- Ge_Ta substitutional defect in amorphous Ta39Al14N47, mean over sites: r2SCAN (remark: a learned potential made the glass) Bader charge of Ge -0.03 e, QTAIM atomic volume of Ge 18.4 Å3, magnetic moment of Ge 0 μB, minimum interatomic distance to Ge 2.15 Å
- H diffusion along the coincidence interface of Cu(111) with N-terminated wurtzite AlN(000-1), matched at 13:9 surface cells, rotated by 13.9°, AlN strained by -2.2% and -2.2%: PBEsol (remark: the same calculation in r2SCAN missed its lab check; an idealized interface; some host atoms leave their sites in the lowest form; the cell's two interfaces act on each other across the thin layer) ΔE_seg (reference: most stable solute site in bulk Cu, negative = segregation favored) -0.94 eV
- CoSi with an amorphous structure, melt-quenched, begun with parallel moments: PBEsol (remark: a learned potential made the glass) ρ 6.40 g/cm^3, volume change from the P213 crystal with as many atoms (uncertain by 0.5 points or more) 7.1 %
- perovskite-type SrZrO3 in which scandium replaces 1 of the zirconium atoms and fluorine replaces 1 of the oxygen atoms in 8 formula units, lowest arrangement found, stress-free, space group P1: PBEsol (remark: not checked against measurements) lowest non-acoustic phonon frequency at the gamma point (40-atom cell, LO-TO splitting omitted) 73 cm-1, frequency of the hardest optical Γ mode in the 40-atom cell with no LO-TO correction 773 cm-1
- 2H-molybdenum(IV) telluride (space group No. 194), Cd atom occupying a Mo lattice site: DD-RSH-CAM (remark: this charge state isn't settled) shortest Cd–Te separation, defect charge +2 2.84 Å, Cd off-site displacement, q = +2 0.42 Å, shortest Cd–Te separation, defect charge +1 2.84 Å, Cd off-site displacement, q = +1 0.44 Å, shortest Cd–Te separation, defect charge 0 2.86 Å, Cd off-site displacement, q = 0 0.32 Å
- thermal atomic layer deposition of Mo on Mo(110) using Mo(CO)6, NH3 and H2, pulsed in that order, doses: 10 Pa for 2 s then 100 Pa for 10 s then 100 Pa for 10 s, with 5 s purges: a mean-field microkinetic model on rev-vdW-DF2 (worse than guessing on published processes) (remark: this model missed its lab check; the model has no sink for the precursor's carbon, so any that stays limits growth; saturation is unsure, as dense layers rebuild the surface; unlimited, CVD-like growth from an endless supply of gas, with solid Mo2N favoured) net growth per cycle (GPC) of Mo at 400 °C 600 atoms/nm²
- hafnium(IV) silicate (space group No. 141), Al atom occupying a Si lattice site complexed with an O vacancy defect, charge 0, spin 1/2, about Cs symmetry, nucleus: Hf with 8 O at 2.11 to 2.28 Å, 3.63 Å from the atom with the most spin: HSE06 (remark: the isotropic part lacks core polarization) principal component of A(¹⁷⁷Hf) with the smallest absolute value 21.9 MHz, hafnium-177 hyperfine interaction tensor eigenvalue with the middle absolute value 21.9 MHz, ¹⁷⁷Hf principal hyperfine coupling constant (largest in magnitude) 26.1 MHz
- single Cl atom inserted into amorphous W64B20N16, in one cell, at the highest saddle of the easiest endless path, with nearby atoms W 2.22, W 2.27, W 2.31, W 2.44, N 2.53, N 2.55, W 2.57 Å away: r2SCAN (remark: a learned potential made the glass) Bader charge on Cl -0.87 e, approximate partial volume of Cl 18.8 Å3, max. displacement u_max of the host atoms (reached by W) 0.93 Å
- amorphous La2Si2O7 network, reaction La-O + HCl → La-Cl + H-O of one molecule with one La-O bond, at one 2.51 Å bond picked as typical, with the attacked La bonded to 7 O, and the leaving O to 1 Si and 2 La at angles of 97° and 136° to the bond: r²SCAN+rVV10 (remark: this method missed its lab check on reaction energies; a learned potential made the glass; other bonds change too; the search is unsure in glasses with a metal; the molecule falls apart with no barrier; the attacked bond doesn't fully break; includes a lasting rearrangement of the glass) ΔE_rxn (vs. free molecule + empty glass, negative = favourable) 0.14 eV
- α-cristobalite SiO2(101) with 4.9 single silanols per nm², band of the symmetric N-H stretch of NH2 bonded to Hf (one mode per cell) at the reacting site after the step O-HfI3* + NH3 → O-HfI2(NH2)* + HI (earlier: HfI4 binds at O-H and loses I as HI), 1.6 nm² cell: PBEsol (remark: not checked against measurements; another conformer than in r2SCAN+rVV10; the product may have lower forms; rough, from few k-points) infrared intensity per cell, sum of the two in-plane polarizations 51 km/mol
- Si(OH)3-OSi(CH3)3 (cluster model of a silylated oxide or low-k film) undergoing Si-O bond cleavage in water by HF with H3O⁺, 3 further explicit waters, etchant at 1 mol/L, its parts already together, an alternative to the lowest path found, associative path: PBE0-D3(BJ)/SMD//B3LYP-D4 (remark: this method missed its lab check) free energy of activation ΔG_act (25 °C, max. rise from reactants or any prior minimum) 77.4 kJ mol⁻¹
- Y3Al5O12 garnet, Li atom occupying an Y lattice site: r2SCAN unpaired-spin count for q = -1 1, unpaired-spin count for q = -2 0.0